Simulation summary

PBEsol gives Cd3Mg3S2Se4 [P3m1] a bulk modulus of 52 GPa.
PBE0+SOC gives ordered CsBa0.75Sr0.25Bi [I-42m] a bulk modulus of 12 GPa.
PBEsol predicts that Mo2SiP [P4mm] has a bulk modulus of 231 GPa.
LDA gives Zr2TiPt [P4/mmm] a bulk modulus of 150 GPa.
PET-MAD-S 1.6 (machine-learned potential) predicts that Zr2AgAl [I4/mmm] has a bulk modulus of 104 GPa.
PET-OMat-S (machine-learned potential) gives Ag2CdVTe4 [I-42m] a bulk modulus of 40 GPa.
r2SCAN predicts that BaAgI5Br [P1] has a bulk modulus of 9 GPa.
PBEsol predicts that NiAg8 [I4/mmm] has a bulk modulus of 127 GPa.
LDA predicts that Al3P2As [Pmn21] has a bulk modulus of 85 GPa.
rigid-ion Morse (force field) gives ordered Zn2Si0.5Ge0.5O4 [F-43m] a bulk modulus of 188 GPa.
r2SCAN gives NbPtGe [P2_1/m] a bulk modulus of 187 GPa.
r2SCAN predicts that delafossite AgInO2 has a bulk modulus of 127 GPa.
PET-MAD-S 1.6 (machine-learned potential) gives ordered AgHg2BSe1.5S2.5 [P1] a bulk modulus of 62 GPa.
HSE06 gives CaSc2AlO [P4/mmm] a bulk modulus of 87 GPa.
PBEsol predicts that Ta3W4Ti [Pmm2] has a bulk modulus of 243 GPa.
PBEsol+SOC predicts that KAg3TiSe4 [P-43m] has a bulk modulus of 36 GPa.